DFT results

orthorhombic Ta3N5(100) slab by r2SCAN+rVV10 → γ_surf 1.67 J/m^2
Cu2Au5 (space group C2/c), (201) surface by r²SCAN → γ_surf 0.96 J/m^2
W2TeSe3(11-20) slab (space group R3m) by r²SCAN → γ_surf 0.89 J/m^2
Mg23Cd7AuGaO32(100) slab (space group Cm) by r²SCAN (remark: may be polar) → γ_surf 1.24 J/m^2
Ba2HfTiO6(110) slab (space group Fm-3m) by r²SCAN → γ_surf 1.32 J/m^2
ScTi2Ni4Pd5 (space group P4/mmm), (100) surface, no spin by r²SCAN → γ_surf 2.15 J/m^2
Ta2B(0001) slab (space group P-3m1) by r²SCAN → γ_surf 2.64 J/m^2
Ti8Ta17W7(111) slab (space group Fm-3m) by r²SCAN → γ_surf 2.73 J/m^2